## TiWNi2Si2 (P21/m, #11), (010)-oriented surface, 3.6 Å thick film
GAM results
work function: 4.42 eV

## PtSSe, P incorporated on the Se sublattice (P_Se) (site 3 of 4) in a sheet, 1/12 substitution
DFT-r2SCAN results
work function: 5.66 eV

## RhNiCuGa, (110)-oriented slab, approx. thickness 8 Å, Au instead of the outermost Cu
DFT (LDA) results
remark: doubtful
work function: 5.42 eV

## ordered ScPtGa1.5Al0.5 (Cm, #8), (010)-oriented surface, 6.3 Å thick film
DFT-HSE06 results
work function: 4.39 eV

## NbMoN (P4/nmm, #129), (101)-oriented surface, 11.4 Å thick film
r²SCAN+SOC results
work function: 4.35 eV

## AuAg2In (I-4m2, #119), (100)-oriented surface, 8.3 Å thick film
DFT-PBEsol results
work function: 4.40 eV

## BaPdNiZn (R3m, #160), (11-20)-oriented surface, 6.5 Å thick film
DFT-r2SCAN results
work function: 3.10 eV

## Ag7In3 (C2/m), (100) surface, 14.6 Å film
DFT-r2SCAN results
work function: 4.21 eV

## TaW3Mo4 (Immm, #71), (010)-oriented surface, 4.5 Å thick film
HISS results
work function: 4.73 eV

## La2Pd2Sn (P4/mbm, #127), (101)-oriented surface, 12.2 Å thick film
DFT-PBEsol results
work function: 2.99 eV

## ZrCu2Ga (P63/mmc), (10-10) surface, 7.2 Å film
SG4 results
work function: 3.79 eV

## Pu2TaRh9 (P-3m1, #164), (0001)-oriented surface, 20.4 Å thick film
DFT-PBEsol results
work function: 4.06 eV

## Cu8In (I4/mmm, #139), (100)-oriented surface, 15.5 Å thick film
r²SCAN+D3(BJ) results
work function: 4.30 eV

## Sc2NiAl4Si2, (001) film, about 9 Å thick (on the ordered crystal's own axes), with Lu for the outermost Sc
DFT-PBEsol results
work function: 3.03 eV

## Fe2Co2Al (R-3m, #166), (0001)-oriented surface, 4.1 Å thick film
DFT-r2SCAN results
work function: 4.00 eV

## Nb2NiGe2 (C2/m, #12), (100)-oriented surface, 4.3 Å thick film
HSE12s results
work function: 4.30 eV